First-principles data

Q: What does r2SCAN meta-GGA give for an In atom (bonded to 6 O; 2.78 Å from the defect) at an O vacancy holding one H (charge +1; as H on metal; the missing O was bonded to 3 In and 1 Ga; nearest metals Ga at 1.8 Å, In at 2.3 Å, In at 2.4 Å, In at 2.8 Å and In at 3.7 Å) in amorphous oxide of In and Ga in the atomic ratio 3:1 (remark: not checked against measurements; a learned potential made the glass; without the cell's charged background, about 0.2 eV higher per unit of positive charge; with the core hole its sign may differ)?
A: The initial-state In 1s core-level shift (CLS) from the mean In binding energy in the defect-free film is 0.47 eV and the initial-state chemical shift of the In 1s XPS binding energy from the same atom's defect-free value is 0.13 eV.

Q: What does r2SCAN meta-GGA give for an In atom (bonded to 5 O; to 6 O without the defect; 2.20 Å from the defect) at an O vacancy (charge +2; the missing O was bonded to 1 In, 2 Ga and 1 Zn; nearest metals In at 2.2 Å, Ga at 2.2 Å, Ga at 2.4 Å, Zn at 3.1 Å and Ga at 3.2 Å) in amorphous In-Ga-Zn oxide (In:Ga:Zn = 4:2:3) (remark: not checked against measurements; a learned potential made the glass; the structure isn't a minimum in HSE06; without the cell's charged background, about 0.2 eV higher per unit of positive charge; with the core hole its sign may differ)?
A: The initial-state In 1s core-level shift (CLS) from the mean In binding energy in the defect-free film is 0.43 eV and the initial-state chemical shift of the In 1s XPS binding energy from the same atom's defect-free value is 0.46 eV.

Task: estimate the r2SCAN meta-GGA result for an In atom (with a share of the trapped electrons; neighbours O at 2.07, 2.19 and 2.23 Å; nearest metal In at 2.93 Å; 2.23 Å from the defect) at an O vacancy holding one H (charge -1; as H on metal; the missing O was bonded to 3 In and 1 Ga; nearest metals Ga at 2.0 Å, In at 2.2 Å, In at 2.3 Å, In at 2.7 Å and In at 3.0 Å) in low-density amorphous structure of InGaZnO₄ at 5.53 grams per cubic centimetre (remark: not checked against measurements; a learned potential made the glass; metals trap two of the electrons, and in HSE06 such forms are almost never as stable as charge +1; without the cell's charged background, about 0.2 eV higher per unit of positive charge; with the core hole its sign may differ).
Answer: initial-state In 1s core-level shift (CLS) from the mean In binding energy in the defect-free film 0.50 eV and initial-state chemical shift of the In 1s XPS binding energy from the same atom's defect-free value 0.35 eV

Task: estimate the r2SCAN meta-GGA result for an In atom (bonded to 5 O; 2.07 Å from the defect) at an O vacancy (charge +2; the missing O was bonded to 2 In and 1 Ga; nearest metals In at 2.1 Å, In at 2.4 Å, Ga at 2.6 Å, Ga at 3.6 Å and In at 3.7 Å) in amorphous oxide of In and Ga in the atomic ratio 1:1 (remark: not checked against measurements; a learned potential made the glass; includes a lasting rearrangement of the glass; without the cell's charged background, about 0.2 eV higher per unit of positive charge; with the core hole its sign may differ).
Answer: initial-state In 1s core-level shift (CLS) from the mean In binding energy in the defect-free film 0.30 eV and initial-state chemical shift of the In 1s XPS binding energy from the same atom's defect-free value 0.30 eV

Task: estimate the r2SCAN meta-GGA result for an In atom (neighbours O at 2.09, 2.10, 2.13 and 2.25 Å; H at 1.87 Å; nearest metal Ga at 2.99 Å; 1.87 Å from the defect) at an O vacancy holding two H (charge +2; as one H on metal and a hydroxyl; the missing O was bonded to 3 In and 1 Zn; nearest metals In at 2.1 Å, In at 2.1 Å, In at 2.6 Å, Zn at 2.7 Å and In at 3.6 Å) in amorphous In-Ga-Zn oxide (In:Ga:Zn = 5:1:3) (remark: not checked against measurements; a learned potential made the glass; includes a lasting rearrangement of the glass; without the cell's charged background, about 0.2 eV higher per unit of positive charge; with the core hole its sign may differ).
Answer: initial-state In 1s core-level shift (CLS) from the mean In binding energy in the defect-free film 0.46 eV and initial-state chemical shift of the In 1s XPS binding energy from the same atom's defect-free value 0.35 eV

Q: What does r2SCAN meta-GGA give for an In atom (bonded to 5 O; 3.14 Å from the defect) at an O vacancy (charge +2; the missing O was bonded to 1 In and 3 Zn; nearest metals Zn at 1.8 Å, Zn at 2.7 Å, In at 3.1 Å, Zn at 3.5 Å and Ga at 3.6 Å) in amorphous In-Ga-Zn oxide (In:Ga:Zn = 2:1:2) (remark: not checked against measurements; a learned potential made the glass; includes a lasting rearrangement of the glass; without the cell's charged background, about 0.2 eV higher per unit of positive charge; with the core hole its sign may differ)?
A: The initial-state In 1s core-level shift (CLS) from the mean In binding energy in the defect-free film is 0.34 eV and the initial-state chemical shift of the In 1s XPS binding energy from the same atom's defect-free value is 0.16 eV.

Q: What does r2SCAN meta-GGA give for an In atom (bonded to 6 O; 3.49 Å from the defect) at interstitial H (charge +1; as a hydroxyl; nearest metals Ga at 2.5 Å, Ga at 2.6 Å, Ga at 2.6 Å, In at 2.8 Å and In at 2.9 Å) in amorphous oxide of In and Ga in the atomic ratio 2:1 (remark: not checked against measurements; a learned potential made the glass; without the cell's charged background, about 0.2 eV higher per unit of positive charge; with the core hole its sign may differ)?
A: The initial-state In 1s core-level shift (CLS) from the mean In binding energy in the defect-free film is -0.41 eV and the initial-state chemical shift of the In 1s XPS binding energy from the same atom's defect-free value is 0.03 eV.

Task: estimate the r2SCAN meta-GGA result for an In atom (bonded to 5 O; 3.82 Å from the defect) at an O vacancy holding one H (charge +1; as H on metal; the missing O was bonded to 3 In; nearest metals In at 2.2 Å, In at 2.2 Å, In at 2.3 Å, In at 3.8 Å and In at 3.8 Å) in In₂O₃ in the amorphous phase (remark: not checked against measurements; a learned potential made the glass; without the cell's charged background, about 0.2 eV higher per unit of positive charge; with the core hole its sign may differ).
Answer: initial-state In 1s core-level shift (CLS) from the mean In binding energy in the defect-free film 0.17 eV and initial-state chemical shift of the In 1s XPS binding energy from the same atom's defect-free value 0.07 eV

Q: What does r2SCAN meta-GGA give for an In atom (neighbours O at 2.01, 2.05, 2.10, 2.15, 2.40 and 2.63 Å; nearest metal Ga at 2.94 Å; 3.39 Å from the defect) at interstitial H (charge +1; as a hydroxyl; nearest metals Zn at 2.4 Å, Ga at 2.5 Å, In at 2.6 Å, In at 2.9 Å and Ga at 3.0 Å) in amorphous multicomponent oxide with In, Ga and Zn cations in a mole ratio of 3:2:1 (remark: not checked against measurements; a learned potential made the glass; without the cell's charged background, about 0.2 eV higher per unit of positive charge; with the core hole its sign may differ)?
A: The initial-state In 1s core-level shift (CLS) from the mean In binding energy in the defect-free film is 0.06 eV and the initial-state chemical shift of the In 1s XPS binding energy from the same atom's defect-free value is 0.39 eV.

Q: What does r2SCAN meta-GGA give for an In atom (bonded to 4 O; to 5 O without the defect; 2.63 Å from the defect) at an O vacancy holding one H (charge +1; as H on metal; the missing O was bonded to 3 In and 1 Zn; nearest metals Zn at 1.9 Å, In at 2.2 Å, In at 2.3 Å, In at 2.7 Å and Zn at 3.6 Å) in amorphous multicomponent oxide with In, Ga and Zn cations in a mole ratio of 1:1:2 (remark: not checked against measurements; a learned potential made the glass; includes a lasting rearrangement of the glass; without the cell's charged background, about 0.2 eV higher per unit of positive charge; with the core hole its sign may differ)?
A: The initial-state In 1s core-level shift (CLS) from the mean In binding energy in the defect-free film is 0.96 eV and the initial-state chemical shift of the In 1s XPS binding energy from the same atom's defect-free value is 0.56 eV.

Q: What does r2SCAN meta-GGA give for an In atom (bonded to 5 O; 3.32 Å from the defect) at an O vacancy (charge +2; the missing O was bonded to 1 In and 2 Ga; nearest metals In at 2.1 Å, Ga at 2.6 Å, Ga at 2.7 Å, Zn at 3.2 Å and In at 3.3 Å) in amorphous In-Ga-Zn oxide (In:Ga:Zn = 2:1:1) (remark: not checked against measurements; a learned potential made the glass; without the cell's charged background, about 0.2 eV higher per unit of positive charge; with the core hole its sign may differ)?
A: The initial-state In 1s core-level shift (CLS) from the mean In binding energy in the defect-free film is 0.06 eV and the initial-state chemical shift of the In 1s XPS binding energy from the same atom's defect-free value is -0.11 eV.

Q: What does r2SCAN meta-GGA give for an In atom (neighbours O at 2.10, 2.16, 2.17, 2.18, 2.28 and 2.32 Å; nearest metal Zn at 3.10 Å; 3.83 Å from the defect) at interstitial H (charge +1; as a hydroxyl; nearest metals In at 2.5 Å, In at 2.6 Å, In at 2.9 Å, In at 3.2 Å and Zn at 3.2 Å) in amorphous oxide of In and Zn in the atomic ratio 1:1 (remark: not checked against measurements; a learned potential made the glass; includes a lasting rearrangement of the glass; without the cell's charged background, about 0.2 eV higher per unit of positive charge; with the core hole its sign may differ)?
A: The initial-state In 1s core-level shift (CLS) from the mean In binding energy in the defect-free film is 0.11 eV and the initial-state chemical shift of the In 1s XPS binding energy from the same atom's defect-free value is 0.29 eV.

Q: What does r2SCAN meta-GGA give for an In atom (bonded to 6 O; to 5 O without the defect; 3.32 Å from the defect) at an O vacancy (charge +2; the missing O was bonded to 3 In and 1 Zn; nearest metals In at 2.4 Å, In at 2.6 Å, Zn at 2.6 Å, In at 2.7 Å and In at 3.3 Å) in amorphous In-Ga-Zn oxide (In:Ga:Zn = 4:1:1) (remark: not checked against measurements; a learned potential made the glass; without the cell's charged background, about 0.2 eV higher per unit of positive charge; with the core hole its sign may differ)?
A: The initial-state In 1s core-level shift (CLS) from the mean In binding energy in the defect-free film is 0.12 eV and the initial-state chemical shift of the In 1s XPS binding energy from the same atom's defect-free value is -0.09 eV.

Task: estimate the r2SCAN meta-GGA result for an In atom (bonded to 5 O; 3.87 Å from the defect) at interstitial H (charge +1; as a hydroxyl; nearest metals Ga at 2.5 Å, Zn at 2.5 Å, Zn at 2.5 Å, Zn at 2.6 Å and Zn at 2.9 Å) in amorphous multicomponent oxide with In, Ga and Zn cations in a mole ratio of 1:1:4 (remark: not checked against measurements; a learned potential made the glass; without the cell's charged background, about 0.2 eV higher per unit of positive charge; with the core hole its sign may differ).
Answer: initial-state In 1s core-level shift (CLS) from the mean In binding energy in the defect-free film -0.39 eV and initial-state chemical shift of the In 1s XPS binding energy from the same atom's defect-free value 0.03 eV

Q: What does r2SCAN meta-GGA give for an In atom (bonded to 6 O; 3.04 Å from the defect) at interstitial H (charge -1; as a hydroxyl; nearest metals In at 2.7 Å, In at 2.8 Å, In at 2.8 Å, In at 2.8 Å and In at 2.9 Å) in amorphous oxide of In and Zn in the atomic ratio 5:1 (remark: not checked against measurements; a learned potential made the glass; metals trap two of the electrons, and in HSE06 such forms are almost never as stable as charge +1; includes a lasting rearrangement of the glass; without the cell's charged background, about 0.2 eV higher per unit of positive charge; with the core hole its sign may differ)?
A: The initial-state In 1s core-level shift (CLS) from the mean In binding energy in the defect-free film is -0.60 eV and the initial-state chemical shift of the In 1s XPS binding energy from the same atom's defect-free value is -0.18 eV.

Task: estimate the r2SCAN meta-GGA result for an In atom (bonded to 5 O; to 6 O without the defect; 2.59 Å from the defect) at an O vacancy (charge 0; the missing O was bonded to 3 In and 1 Ga; nearest metals Ga at 1.7 Å, In at 2.2 Å, In at 2.5 Å, In at 2.6 Å and Zn at 3.1 Å) in amorphous multicomponent oxide with In, Ga and Zn cations in a mole ratio of 1:3:2 (remark: not checked against measurements; a learned potential made the glass; with the core hole its sign may differ).
Answer: initial-state In 1s core-level shift (CLS) from the mean In binding energy in the defect-free film -0.05 eV and initial-state chemical shift of the In 1s XPS binding energy from the same atom's defect-free value 0.13 eV